First-principles data

With r2SCAN meta-GGA, we obtain for GeTe (space group R3m) (polar rhombohedral structure, in shear on (10-11) along [-12-10], other stresses relaxed) a shear modulus G at small strain of 39 GPa.
With r2SCAN+rVV10, we obtain for WS2 (space group P63/mmc) (2H polytype, in shear on (0001) along [1-100], other stresses relaxed) a shear modulus G at small strain of 16.8 GPa.
Calculations on cubic cobalt disilicide (space group Fm-3m) (fluorite structure, (111)[11-2] shear, other stress components relaxed) with r2SCAN meta-GGA yield a shear modulus G at small strain of 62 GPa.
With r2SCAN meta-GGA, we obtain for cubic gallium(III) antimonide (space group F-43m) (pure shear stress on the (001) plane in the [110] direction) a shear modulus G at small strain of 43 GPa.